First-principles data

[SevenNet-l3i5+D3(BJ) (machine-learned potential)] InNaO4Sn (I-4): elastic constant C44 = 22.43 GPa, Poisson's ratio (Hill average) = 0.356, longitudinal speed of sound in a polycrystal = 3.689 km/s, transverse speed of sound in a polycrystal = 1.744 km/s, elastic Debye temperature = 222.0 K
[DFT-HSE06] MgPtCuIn (F-43m): elastic constant C44 = 70.68 GPa, Poisson's ratio (Hill average) = 0.364
[DFT-r2SCAN] 2H-GaP: elastic constant C44 = 49.00 GPa, highest zone-centre vibration of the computed cell = 375.2 cm⁻¹, Poisson's ratio (Hill average) = 0.228, longitudinal speed of sound in a polycrystal = 6.337 km/s, transverse speed of sound in a polycrystal = 3.762 km/s, elastic Debye temperature = 455.1 K; vs lab value: GaP (F-43m): Poisson's ratio 0.31 (single crystal), longitudinal speed of sound 6.32 km/s (298 K), transverse speed of sound 3.75 km/s; GaP (zincblende, F-43m): Debye temperature 450 K (0 K)
[DFT-PBEsol] CuF5Rb2 (P4/mmm) (remark: not the ground state; doubtful): elastic constant C44 = 13.70 GPa, Poisson's ratio (Hill average) = 0.281, longitudinal speed of sound in a polycrystal = 3.343 km/s, transverse speed of sound in a polycrystal = 1.845 km/s, elastic Debye temperature = 233.0 K
[PET-OMat-S (machine-learned potential)] EuLaPd2Sb2 (P-3m1): elastic constant C44 = 27.15 GPa, Poisson's ratio (Hill average) = 0.323, longitudinal speed of sound in a polycrystal = 3.483 km/s, transverse speed of sound in a polycrystal = 1.780 km/s, elastic Debye temperature = 201.3 K
[DFT-PBEsol] AgAs2In3Te2 (P-4m2): elastic constant C44 = 24.08 GPa, Poisson's ratio (Hill average) = 0.335, longitudinal speed of sound in a polycrystal = 3.572 km/s, transverse speed of sound in a polycrystal = 1.778 km/s, elastic Debye temperature = 190.0 K
[MACE-MPA-0 (machine-learned potential)] GaKMg2O4 (I-42m): elastic constant C44 = 52.45 GPa, Poisson's ratio (Hill average) = 0.302, longitudinal speed of sound in a polycrystal = 6.288 km/s, transverse speed of sound in a polycrystal = 3.348 km/s, elastic Debye temperature = 466.4 K
[PET-OMat-S (machine-learned potential)] Ba3STe2 (I4/mmm): elastic constant C44 = 12.93 GPa, Poisson's ratio (Hill average) = 0.251, longitudinal speed of sound in a polycrystal = 3.406 km/s, transverse speed of sound in a polycrystal = 1.964 km/s, elastic Debye temperature = 188.2 K
[SevenNet-0 (machine-learned potential)] Hf4ZnAlC2 (P-6m2): elastic constant C44 = 48.91 GPa, Poisson's ratio (Hill average) = 0.319, longitudinal speed of sound in a polycrystal = 4.335 km/s, transverse speed of sound in a polycrystal = 2.236 km/s, elastic Debye temperature = 291.1 K
[EAM (force field)] Ag2Ti (P4/nmm): elastic constant C44 = 47.59 GPa, Poisson's ratio (Hill average) = 0.363, longitudinal speed of sound in a polycrystal = 4.050 km/s, transverse speed of sound in a polycrystal = 1.878 km/s, elastic Debye temperature = 242.5 K
[PET-MAD-S 1.6 (machine-learned potential)] BiFTe (R-3m): elastic constant C44 = 9.30 GPa, Poisson's ratio (Hill average) = 0.362
[PBEsol+SOC] Cl6Fr2ScTl (Fm-3m): elastic constant C44 = 3.41 GPa, Poisson's ratio (Hill average) = 0.344